Simulation summary

## AgCuAs2S2 [Pmn21], neutral Cu-on-Ag antisite, 24-atom cell, from the pure elements
SevenNet-0 (machine-learned potential) results
formation energy: -0.27 eV